Formula	Symmetry	System	Method	Remark	(+2/+1) thermodynamic transition level above the valence band edge [eV]	(+2/+1) thermodynamic transition level below the conduction band edge [eV]
BaCa2ZnS4	Cmcm	V_S defect, on the 4a site, fractional coordinates 0, 0, 0	DD-RSH-CAM	further charges may be stable; The perfect crystal gains by a distortion that a defect or a carrier set off in another calculation, so it is probably unstable at 0 K, and these numbers are for the undistorted form	2.62	1.11